{"formula": "Ba2La5Cu10Au2", "sg": "R-3m", "xc": "r2SCAN", "magnetization M [μ_B/atom]": 0.0}
{"formula": "Hf2CsN3", "sg": "R-3m", "xc": "r2SCAN", "magnetization M [μ_B/atom]": 0.0}
{"formula": "CsBe2ScAl6V2O18", "sg": "R-3m", "xc": "r2SCAN", "magnetization M [μ_B/atom]": 0.0}
{"formula": "HfAlYCaO6", "sg": "P-1", "xc": "r2SCAN", "magnetization M [μ_B/atom]": 0.0}